crystal	space group	system	functional	average screening-induced shift of the nickel 2p3/2 level [eV]
Ga2NiZr6	P-62m, No. 189	element: Ni	r2SCAN	-0.16